Simulation summary

Task: estimate the DFT-LDA result for neutral Ta_Ti (site 2 of 2) in Ta2Nb3Ti2C7 (Cm) (cell size N_atoms = 42).
Answer: density of states within about 0.4 eV of the Fermi level 0.334 states/eV per atom